Computed values

When Sc₆Cd₅Si (space group Cmmm) is calculated with LDA, the DOS within ~0.4 eV of E_F is 0.861 states/eV per atom.

We ran r2SCAN+SOC on neutral Pd_{Sn} (site 5 of 5) in PdAu₂Cu₄Sn₅ (space group P3m1) (cell size N_atoms = 36) and found that its DOS within ~0.4 eV of E_F is 0.395 states/eV per atom.

We ran OFR2 on Hf_{Mo} in A15 trimolybdenum silicide (space group Pm3̄n) (with 8.33% hafnium) and found that its DOS within ~0.4 eV of E_F is 0.471 states/eV per atom.

When As_{Sn} in Pd₉CuSn₂ (space group P4/mmm) (1 of 4 replaced) is calculated with PBEsol, the DOS within ~0.4 eV of E_F is 0.813 states/eV per atom.

We ran HSE06 on Pd₅AgSn₃ (space group P6₃/mcm) and found that its DOS within ~0.4 eV of E_F is 0.270 states/eV per atom.

When As substituting for Nb (12-fold site) in Nb5Se4 (space group I4/m) (1 in 15) is calculated with HSE06, the DOS within ~0.4 eV of E_F is 0.291 states/eV per atom.

We ran PBEsol on V₆PdSb (space group Pm3̄) and found that its DOS within ~0.4 eV of E_F is 1.339 states/eV per atom, its spin polarization near E_F is -0.24 % and its highest spin moment of any atom is 0.115 μ_B.

We ran optB88-vdW on Re substituting for Ni in Ni (space group Fm-3m) (1 in 27) and found that its DOS within ~0.4 eV of E_F is 1.558 states/eV per atom, its spin polarization near E_F is -40.14 %, its total spin magnetic moment of the cell is 11.09 μ_B and its highest spin moment of any atom is 0.579 μ_B.

When neutral V_{Ba} (13-fold site) in Ba₇Al₁₀ (space group R3̄m) (cell size N_atoms = 34) is calculated with SG4, the DOS within ~0.4 eV of E_F is 0.537 states/eV per atom.

We ran TPSS on YZr₃Al₈ (space group P3m1) and found that its DOS within ~0.4 eV of E_F is 0.420 states/eV per atom.

When SrNiAl₂ (space group R3m) is calculated with r2SCAN, the DOS within ~0.4 eV of E_F is 0.545 states/eV per atom.

When ordered In₂.₅Al₀.₅N₂P (space group P3m1) is calculated with LDA, the DOS within ~0.4 eV of E_F is 0.100 states/eV per atom.

When As_{Ge} in ordered Ge₀.₁₂₅Si₀.₈₇₅ (space group R3̄m) (25% As doping, in-plane biaxial strain of +0.8%, (0001) orientation (pseudocubic {111})) is calculated with HSE06, the DOS within ~0.4 eV of E_F is 0.363 states/eV per atom.

When ScZrFeSi₂ (space group C2/m) is calculated with HSE06, the DOS within ~0.4 eV of E_F is 0.426 states/eV per atom.

When LaPtCu₄ (space group F4̄3m) is calculated with HSE06, the DOS within ~0.4 eV of E_F is 0.402 states/eV per atom.

We ran r2SCAN+D3(BJ) on ordered NiTe₀.₅Se₁.₅ (space group R3̄m) and found that its DOS within ~0.4 eV of E_F is 0.494 states/eV per atom.